Calculated properties

r2SCAN+rVV10 gives TiSnS2 [P3m1, trigonal] an unscreened plasma frequency of 5.03 eV, an rms electron group velocity at E_F of 5.84 ×10⁵ m/s, a resistivity–mean free path product (ρλ) of 12.6 ×10⁻¹⁶ Ω m², an ω_p,min of 3.14 eV, a largest principal plasma frequency of 5.74 eV and a ρ_0λ along the best axis of 10.2 ×10⁻¹⁶ Ω m².